silicon (100)-(2×1) with a single hydrogen on each dimer atom, etch step (*Si)2(*SiH)SiH + Br2(g) → (*Si)(*SiH)SiHBr + *SiBr (Br2 breaking the Si-Si back bond), A = 1.18 nm² per surface cell by rev-vdW-DF2//r²SCAN+rVV10 (remark: not checked against measurements) => adsorption energy of the unreacted molecule (negative = exothermic) -0.39 eV, ΔE_rxn (separated reactants → product) -1.05 eV, E_rxn at the lowest-energy site found, separated reactants → product -1.21 eV
amorphous SiO2 with 4.1 OH per nm², etch step (*O)SiF3 + HCl(g) → *OH + SiClF3(g) (HCl breaking the last Si-O back bond; once the site has reacted with 1 HF), at a site where one Si atom starts bonded to F at 1.56, F at 1.57, F at 1.57, O at 1.59 Å, 1.45 nm² cell by ωB97M-V//r²SCAN+rVV10 with a CCSD(T) cluster correction (remark: not checked against measurements; one patch of a glass that a learned potential made; one site of one small amorphous model; the surface is metastable, as it has a lower form) => adsorption energy of the unreacted molecule (negative = exothermic) -0.27 eV, ΔE_rxn (separated reactants → separated products) 0.55 eV, final-state energy before desorption, relative to the separated reactants 0.17 eV, E_des(product) 0.38 eV